Calculated properties

formula & symmetry & system & theory & remark & result \\
\hline
HfTiAu2 & C2/m & - & LDA & - & density of states within about 0.2 eV of the Fermi level 0.912 states/eV per atom; spin polarisation near the Fermi level 19.50 %; largest spin moment on one atom 0.885 μB \\
IrCo2AgAl4 & R-3m, no. 166 & - & GGA-PBEsol & - & density of states within about 0.2 eV of the Fermi level 0.646 states/eV per atom \\
TiZnAl & P6_3/mmc, no. 194 & - & HSE & - & density of states within about 0.2 eV of the Fermi level 0.387 states/eV per atom; shear modulus (Hill average) 88.27 GPa; Young's modulus (Hill average) 211.6 GPa; elastic constant C11 234.4 GPa; elastic constant C12 69.14 GPa; elastic constant C13 56.79 GPa \\
TiCu2Ga & Fm-3m & - & GAM & - & density of states within about 0.2 eV of the Fermi level 0.446 states/eV per atom; mean Fermi velocity 4.714 10⁵ m/s; shear modulus (Hill average) 64.23 GPa; Young's modulus (Hill average) 163.9 GPa; elastic constant C11 154.1 GPa; elastic constant C12 105.9 GPa \\
NbRe2S3Se3 & P3m1, no. 156 & - & HSEsol & - & density of states within about 0.2 eV of the Fermi level 0.471 states/eV per atom \\
TaWV2C4 & C2/m & - & r²SCAN+D3(BJ) & doubtful: the average over energy may be far from the value at the Fermi level itself, and can even change the other way & density of states within about 0.2 eV of the Fermi level 0.417 states/eV per atom \\
RuIr8 & I4/mmm, no. 139 & +3% uniaxial strain along [100] & r²SCAN & - & density of states within about 0.2 eV of the Fermi level 0.845 states/eV per atom; energy relative to the unstrained cell 21.74 meV/atom; uniaxial stress, positive in tension 15.55 GPa \\
W3Pd2 & I4/mmm, no. 139 & +1% biaxial strain in the (110) plane & GGA-PBEsol & - & density of states within about 0.2 eV of the Fermi level 0.760 states/eV per atom; energy relative to the unstrained cell 1.539 meV/atom; mean in-plane stress, positive in tension 1.482 GPa \\
Hf2Zr2C3O & R-3m, no. 166 & - & AM05 & - & density of states within about 0.2 eV of the Fermi level 0.309 states/eV per atom \\
CaIrInSn & Cmc2_1, no. 36 & at 2 GPa & r²SCAN+SOC & - & density of states within about 0.2 eV of the Fermi level 0.433 states/eV per atom \\
Nb2Ni7 & C2/m, no. 12 & +3% shear strain between [100] and [010] & GGA-PBEsol & - & density of states within about 0.2 eV of the Fermi level 0.764 states/eV per atom; energy relative to the unstrained cell 3.922 meV/atom; shear stress 3.556 GPa \\
TlPtPO6 & P312, no. 149 & on the lattice of TlPtAsO6 & GGA-PBEsol & - & density of states within about 0.2 eV of the Fermi level 0.204 states/eV per atom \\
WAgCoCu & F-43m, no. 216 & - & PBEsol+SOC & doubtful & density of states within about 0.2 eV of the Fermi level 0.959 states/eV per atom; largest spin moment on one atom 0.642 μB \\
Ba2ScO4 & I4/mmm, no. 139 & - & GGA-PBEsol & - & density of states within about 0.2 eV of the Fermi level 1.145 states/eV per atom \\
MnFeGe & P63/mmc & - & r²SCAN & - & density of states within about 0.2 eV of the Fermi level 0.903 states/eV per atom; spin polarisation near the Fermi level -61.57 %; largest spin moment on one atom 3.579 μB \\
Pd3In2 & P-3m1, no. 164 & - & PBEsol+SOC & - & density of states within about 0.2 eV of the Fermi level 0.490 states/eV per atom \\
Ca2PdCuP2 & P-6m2 & +1% biaxial strain in the (0001) plane & LDA & - & density of states within about 0.2 eV of the Fermi level 0.289 states/eV per atom; energy relative to the unstrained cell 3.068 meV/atom; mean in-plane stress, positive in tension 2.584 GPa \\
GePb2C2Sn & I-4m2, no. 119 & - & OFR2 & - & density of states within about 0.2 eV of the Fermi level 0.425 states/eV per atom \\
Mg2Ni2Si3 & C2/m & at 4 GPa & GGA-PBEsol & - & density of states within about 0.2 eV of the Fermi level 0.289 states/eV per atom \\
W4CuAgGa2 & Pm, no. 6 & - & GGA-PBEsol & - & density of states within about 0.2 eV of the Fermi level 0.440 states/eV per atom \\
Cr8Co & I4/mmm, no. 139 & - & MS0 & - & density of states within about 0.2 eV of the Fermi level 0.782 states/eV per atom; spin polarisation near the Fermi level 5.67 %; largest spin moment on one atom 1.502 μB \\
SrMgZn2Ga2 & P-3m1, no. 164 & - & GGA-PBEsol & - & density of states within about 0.2 eV of the Fermi level 0.378 states/eV per atom \\
ReNi2Pd2Cu3 & P4mm, no. 99 & - & WC & - & density of states within about 0.2 eV of the Fermi level 0.891 states/eV per atom; spin polarisation near the Fermi level 1.10 %; largest spin moment on one atom 0.531 μB \\
TaCo & Pm-3m & -3% biaxial strain in the (001) plane, other dimensions held & r²SCAN+SOC & not the ground state & density of states within about 0.2 eV of the Fermi level 0.337 states/eV per atom; largest spin moment on one atom 1.581 μB; largest orbital moment on one atom, in size 0.085 μB \\
Hf5Te4 & I4/m, no. 87 & +4.5% shear strain between [001] and [100] & r²SCAN & - & density of states within about 0.2 eV of the Fermi level 0.533 states/eV per atom; energy relative to the unstrained cell 8.404 meV/atom; shear stress 2.461 GPa \\
niobium monosulfide & P-6m2, no. 187 & -0.75% uniaxial strain along [1-100] & GGA-PBEsol & - & density of states within about 0.2 eV of the Fermi level 0.593 states/eV per atom; mean Fermi velocity 5.902 10⁵ m/s; energy relative to the unstrained cell 0.636 meV/atom; uniaxial stress, positive in tension -1.833 GPa \\
nickel dioxide & Fm-3m, no. 225 & - & rVV10+SOC & - & density of states within about 0.2 eV of the Fermi level 0.791 states/eV per atom \\
Ta6IrRh & Pm-3 & - & r²SCAN & - & density of states within about 0.2 eV of the Fermi level 0.368 states/eV per atom \\
TaW2B4 & Immm, no. 71 & +2.25% shear strain between [100] and [010] & r²SCAN & - & density of states within about 0.2 eV of the Fermi level 0.293 states/eV per atom; energy relative to the unstrained cell 4.088 meV/atom; shear stress 5.923 GPa \\
VCrPt6 & P4/mmm, no. 123 & - & BEEF-vdW & - & density of states within about 0.2 eV of the Fermi level 1.022 states/eV per atom; spin polarisation near the Fermi level 55.98 %; largest spin moment on one atom 3.026 μB \\
bcc tin & Im-3m, no. 229 & - & vdW-DF2 & - & density of states within about 0.2 eV of the Fermi level 0.719 states/eV per atom; mean Fermi velocity 11.48 10⁵ m/s \\
ZrTi4Ir & C2/m, no. 12 & +2.25% biaxial strain in the (001) plane & r²SCAN & - & density of states within about 0.2 eV of the Fermi level 0.967 states/eV per atom; energy relative to the unstrained cell 11.96 meV/atom; mean in-plane stress, positive in tension 5.243 GPa \\